Calculated properties

We ran r2SCAN with HSE06 band edges on C on N's site in PtN2 (Pa-3) and found that its E(0/-) - E_VBM is 0.01 eV and its E_CBM - E(0/-) is 2.43 eV. When P migration by the interstitial mechanism in HfO2 (P21/c) (monoclinic, charge -1) is calculated with HSE06, the E_mig within the (1 0 0) plane is 1.58 eV. We ran r2SCAN with HSE06 band edges on Dy on Cd's site in BeCdSi2P4 (I-4) (remark: 4f levels left out) and found that its E(+/0) - E_VBM is 1.82 eV and its E_CBM - E(+/0) is 0.24 eV. When monoclinic RhIrTe₄ (P2/m) is calculated with r2SCAN+rVV10, the E_exf is 45.9 meV/Å^2, the layer exfoliation energy (ΔE_exf) is 205 meV/atom, the monolayer density of states at the Fermi level is 0.65 per eV per atom, the work function of the layer is 5.16 eV and the monolayer thickness t (top to bottom atomic plane) is 3.00 Å. We ran r2SCAN with HSE06 band edges on Se on As's site in ZrCuSiAs-type LaZnAsO (P4/nmm) and found that its E(+/0) - E_VBM is 1.30 eV and its E_CBM - E(+/0) is 0.01 eV. We ran HSE06 on a complex of an Al-site vacancy and a C-for-N substitution in wurtzite AlN (remark: C_N–v_Al can rearrange into a lower defect; v_Al can rearrange into a lower defect) and found that its association energy (positive if bound) for Fermi energy at mid-gap is 0.24 eV. We ran r²SCAN on hexagonal AcVGe₃ (P6₃/mmc) and found that its magnetization M is 0.00 Bohr magnetons per atom. We ran r2SCAN+U on the (112̄2) facet of trigonal SrCoRuO₆ (P312) (outermost layer O, subsurface 2 O) and found that its surface formation energy is 0.60 J/m².